Calculated properties

Calculations on the reaction CH2CO* → CHCO* + H* on Ru(10-15) with optB88-vdW//rev-vdW-DF2 (remark: the same calculation in rev-vdW-DF2 missed its lab check) yield an intrinsic activation energy of the surface step, from the adsorbed reactant of 0.57 eV and a transition-state energy relative to the gas-phase reactant of -1.72 eV. Calculations on the surface reaction Mo(C6H6)(CO)3_ads → Mo(C6H6)(CO)2_ads + CO_ads on Mo(110) with an O precoverage of 11.4 × 10¹⁴ atoms/cm² (periodic surface cell of 1.75 square nanometres) with optB88-vdW//rev-vdW-DF2 (remark: the same calculation in rev-vdW-DF2 missed its lab check on clean surfaces' barriers; the layer rearranges into a higher form than its reference, and a lower one may exist; the layer has a lower arrangement that the search missed) yield an intrinsic activation energy of the surface step, from the adsorbed reactant of 0.37 eV and a reverse reaction barrier with respect to separately adsorbed products of 1.34 eV.